Formula  Space group  System  expt.  Functional  Remark  Result
rhombohedral YCd2AsO6  R3  -  -  PBEsol  -  elastic constant C13 111.2 GPa; elastic constant C33 174.7 GPa; elastic constant C44 77.51 GPa; Poisson's ratio (Hill average) 0.304; longitudinal speed of sound in a polycrystal 6.156 km/s; transverse speed of sound in a polycrystal 3.268 km/s
HfO2  P42/nmc  +2.4% biaxial strain in the (100) plane, other dimensions held  unstrained HfO2 (phase not stated): electronic permittivity 4 (refractive index squared), refractive index 1.95 (infrared)  r²SCAN  -  lowest optical phonon at the zone centre (negative if imaginary) -85.39 cm⁻¹; mean electronic relative permittivity 4.680; long-wavelength refractive index (mean over directions) 2.163
orthorhombic FeF4  Cmmm  -  -  HSE06  not the ground state  computed band gap 2.68 eV
tetragonal Nb2CoRh5  I4/mmm  -  -  RPA@r²SCAN  -  energy of mixing from NbRh3 and NbCo3 in the Pm-3m structure -1.527 meV/atom
monoclinic Sn2TeSe2S4  C2  -  -  rVV10  -  hole mass (harmonic mean over directions) 0.573 m_e; shear modulus (Hill average) 16.59 GPa; Young's modulus (Hill average) 42.61 GPa; highest zone-centre vibration of the computed cell 285.5 cm⁻¹; energy of mixing from Sn2TeS6 and Sn2TeSe6 in the P-31m structure 3.237 meV/atom; Poisson's ratio (Hill average) 0.284
monoclinic Mg5Y  P2/m  -  -  HSE03  -  density of states within about 0.4 eV of the Fermi level 0.526 states/eV per atom
tetragonal HfAu  P4/nmm  -  -  HSE06  -  energy of formation -0.56 eV/atom
tetragonal LiBaScAs2  I-4m2  -  -  PBEsol  doubtful  static permittivity 23.1